Computed values

[r2SCAN] amorphous In-Zn-O with In:Zn = 1:5, O atom (bonded to 4 Zn at 1.91 to 2.06 Å), defect-free, melt-quenched sample 2 (remark: such values missed their lab check; a learned potential made the glass): ¹⁷O quadrupole coupling C_Q (eQV_zz/h) = -2.01 MHz, quadrupolar asymmetry = 0.84
[r2SCAN] oxygen vacancy (V_O) in amorphous gallium zinc oxide with Ga:Zn = 1:1, average over samples (remark: a learned potential made the glass; not checked against measurements): effective long-range hopping barrier with the deepest site as energy zero, charge +2 = 1.76 eV
[PBEsol on rescaled r2SCAN geometries] Rh [Fm-3m], free-standing 0.66 nm thick (111) film, 3 atomic layers, with 8 F atoms/nm² adsorbed in an ordered layer on the top face, 300 K, current along [10-1] (remark: not checked against measurements): width-normalized ballistic conductance = 13.5 G₀/nm, Sharvin conductance per unit area = 1.60 ×10¹⁵ S/m², per-area ballistic conductance ratio (G/A)/(G/A)_bulk = 0.687, ratio of electrical conductivity to that of the bulk for a common constant relaxation time = 0.470, ballistic conductance relative to the clean film along the same crystal direction = 0.755
[transition-state theory on ωB97M-V//r2SCAN+rVV10] bare amorphous Al2O3, HfCl4 adsorbed, 1.11 nm² cell, gas at 10 Pa (remark: not checked against measurements; one patch of a glass that a learned potential made): lg θ_eq for molecular adsorption at 250 °C, with no reactions considered = 0.0
[r2SCAN+rVV10] hydrogen-covered (000-1) surface of 4H-SiC, neutral N atom on Si's site, computational cell spanning 0.98 nm^2 (remark: charges from the smooth valence density): Bader charge of the N atom (in the sixth atomic layer) = -0.70 e
[r2SCAN ΔSCF on r2SCAN+rVV10 geometries] SiO2 (amorphous, Si-CH3 coverage 4.1 nm⁻²), Hf atom (bonded to 4 Br, and to 2 O of the surface) of intact adsorbed HfBr4, surface coverage 0.69 nm⁻² (remark: its lab check passed, but had no case like this; one small patch, and a learned potential made the glass; its calibration, in a metal, may not carry over; less sure for a transition metal in a compound): Hf 4f7/2 core-electron binding energy (CEBE) from the adsorbate-free substrate's vacuum level on a scale anchored to one measured line = 22.06 eV
[r2SCAN] Sb-substituted wurtzite GaN (33.3% cation-site substitution), zero stress, one Ga32Sb16N48 special quasirandom structure (SQS) (remark: not checked against measurements): unit-cell parameter a = 3.286 Å, c-axis length = 5.760 Å
[ωB97X-D3(BJ)] gaseous PtOF, name: fluorooxoplatinum (remark: a ground state's spin is unsure): charge on the Pt atom from Hirshfeld population analysis (HPA) = 0.59 e, charge on the O atom from Hirshfeld population analysis (HPA) = -0.24 e, charge on the F atom from Hirshfeld population analysis (HPA) = -0.34 e, Hirshfeld spin population on the Pt atom = 1.79, Hirshfeld spin population on the O atom = 1.08, Hirshfeld spin population on the F atom = 0.13